DFT results

Formula & Case & Method & Remark & Density of states at the Fermi level in cation plane 13 [per eV per cation] & Density of states at the Fermi level in cation plane 14 [per eV per cation] & Density of states at the Fermi level in cation plane 15 [per eV per cation] & Density of states at the Fermi level in cation plane 16 [per eV per cation] \\
\hline
tetragonal PbZr0.5Ti0.5O3(001) thin film (space group P4mm) with chromium (001) top and bottom electrodes shorted together & 16 cation planes thick, ending in (Zr,Ti)O2 below and PbO above, ordered alloy, bcc Cr strained to fit the film, abrupt single-domain model, polarized toward the top interface, planes counted from the interface that the polarization points away from & r2SCAN+rVV10 & not checked against measurements & 0.0015 & 0.014 & 0.076 & 0.18 \\